DFT results

When boron phosphide in P-6m2 is calculated with rev-vdW-DF2, the electron effective mass m* is 0.34 m0. Measurements on BP (zincblende, F-43m) find an electron mass of 0.67 m_e (300 K). We ran HSEsol on ordered Sn0.5Ge0.5Se in R-3m ((0001) plane strained biaxially by -1%) and found that its calculated E_g is 0.0 eV. We ran GGA-PBEsol on Na2MgGeO4 in C2/m ((001) plane strained biaxially by -3%) and found that its strain energy is 16.78 meV per atom and its average in-plane stress (σ_xx + σ_yy)/2 (tensile > 0) is -8.976 GPa. When Ca2TiSnO6 in Fm-3m is calculated with LAK, the E_form is -2.9 eV atom⁻¹. When Zn3SSeTe in P3m1 is calculated with GGA-PBE, the volume is 24 A^3/atom. When platinum disulfide in P-3m1 ((0001) in-plane biaxial strain of +1.6%, no out-of-plane cell relaxation) is calculated with r2SCAN+D3(BJ)-ATM (remark: doubtful: it relaxed to a cell whose proportions differ from the given one's by over 8%), the minimum optical phonon frequency ω_min at the Γ point (imaginary modes negative) is 297.8 1/cm. When Bi3SbTe6 in Cm is calculated with PBE+D3(BJ), the a is 20.28 Å, the lattice parameter b is 4.356 Å, the length of lattice vector c is 7.553 Å, the ρ is 7.596 g/cm3, the mean nearest-neighbour distance is 3.069 Å and the lattice parameter β (conventional cell) is 97.10 °. When ordered Sc0.75Al0.25N in Pm-3m is calculated with GW (G₀W₀@PBE), the calculated minimum direct band gap is 1.334 eV. When cubic Laves phase Pt2Y is calculated with LDA, the bulk elastic modulus is 197 GPa. When Ti4CN3 in Cmmm is calculated with GGA-PBEsol, the average DOS within approximately ±0.2 eV of the Fermi level is 0.356 states/eV per atom. When MgCd2ZnS4 in Cm (at the lattice parameters of MgCd2ZnSe4) is calculated with GGA-PBEsol, the directionally averaged hole effective mass (harmonic mean) is 0.367 m0. We ran MACE-MPA-0+D3(BJ) (machine-learned potential) on ordered Hf0.5Zr0.5Cl4 in P2 and found that its Hill shear modulus is 7.37 GPa and its Hill-averaged Young's modulus is 18.71 GPa. We ran HSE06@PBE on AlB2N3 in P6_3mc ((0001) in-plane biaxial strain of +1%, no out-of-plane cell relaxation) and found that its calculated E_g is 5.3 eV. We ran GGA-PBE on In4C3N in Pm-3m and found that its calculated E_g is 0.0 eV. When PbTi2SnO6 in P4/mmm (6 GPa) is calculated with SevenNet-l3i5 (machine-learned potential), the volume is 12 A^3/atom. We ran r²SCAN on BaSrZr2O6 in Amm2 and found that its E_form is -3.6 eV atom⁻¹.